Simulation summary

HISS run on Ga vacancy with added 3 H near the interface of Al2O3 on As-terminated In0.5Ga0.5As(001), 5.4 Å into the In0.5Ga0.5As from interface 1, the upper As-terminated (001) face of In0.5Ga0.5As against Al2O3 (remark: one site in one model; shallow levels aren't counted) finished: stable charge state across the In₀.₅Ga₀.₅As band gap = 0.00 e